1. C14 Fe2Hf: r2SCAN unit cell dimension a 4.983 angstrom, lattice parameter c 8.103 angstrom, density 11.06 g/cm^3, avg. NN distance rNN 2.620 angstrom, minimum nearest-neighbour distance 2.476 angstrom [expt.: a = 4.978, c = 8.137 Å (MgZn2 type (C14))]
2. CoIr3 in Pm-3m: r2SCAN unit cell dimension a 3.767 angstrom, density 19.74 g/cm^3, avg. NN distance rNN 2.664 angstrom, average distance d_avg from Ir to the 12 nearest atoms 2.664 angstrom
3. Ca2Pt7GaP3 in F222, Se substituting for P (4-fold site), 1 in 12: r2SCAN unit cell dimension a 5.667 angstrom, unit-cell parameter b 5.668 angstrom, lattice parameter c 27.40 angstrom, mean dopant-site bond length (CN = 4) 2.480 angstrom, change in average atomic volume 1.011 %
4. GaHf2Zn3 in Pmm2, Al replacing Zn (next to 2 Ga and 1 Zn), 1 in 18: r2SCAN unit cell dimension a 3.155 angstrom, unit-cell parameter b 4.272 angstrom, lattice parameter c 7.373 angstrom, mean dopant-site bond length (CN = 3) 2.498 angstrom, change in average atomic volume 0.208 %
5. CaNi4O8 in R-3m: PBEsol unit cell dimension a 5.653 angstrom, lattice parameter c 16.48 angstrom
6. CoNiPd in P3m1, Au replacing Ni (site 3 of 4), 8.33% Au: PBEsol unit cell dimension a 2.603 angstrom, lattice parameter c 24.95 angstrom, mean dopant-site bond length (CN = 12) 2.628 angstrom, change in average atomic volume 1.493 %
7. C6Hf2Si3W in P3m1, Ge replacing Si (site 2 of 3), 1 in 9: r2SCAN unit cell dimension a 3.269 angstrom, lattice parameter c 16.43 angstrom, mean dopant-site bond length (CN = 4) 2.030 angstrom, change in average atomic volume 0.806 %
8. CsCl-type RuV, Ir replacing vanadium, 1 in 16: r2SCAN unit cell dimension a 2.994 angstrom, mean dopant-site bond length (CN = 8) 2.754 angstrom, change in average atomic volume 0.791 %
9. AlC2Nb2W in P3m1, Mo replacing W (3-fold site), 1 in 8: r2SCAN unit cell dimension a 3.083 angstrom, lattice parameter c 19.07 angstrom, mean dopant-site bond length (CN = 3) 2.139 angstrom, change in average atomic volume 0.019 %
10. beta-Ga2O3 in C2/m: r2SCAN unit cell dimension a 12.26 angstrom, unit-cell parameter b 3.039 angstrom, lattice parameter c 5.808 angstrom [expt.: a = 4.982, c = 13.433 Å (298 K, on the paper's own axes)]
11. Ir2Pt in Cmcm, Zn substituting for Pt, 1 in 12: r2SCAN unit cell dimension a 3.861 angstrom, unit-cell parameter b 11.65 angstrom, lattice parameter c 3.869 angstrom, mean dopant-site bond length (CN = 12) 2.721 angstrom, change in average atomic volume -0.329 %
12. InNNi3 in Pm-3m, Cd replacing In, 1 in 8: r2SCAN unit cell dimension a 3.834 angstrom, mean dopant-site bond length (CN = 12) 2.731 angstrom, change in average atomic volume -0.217 %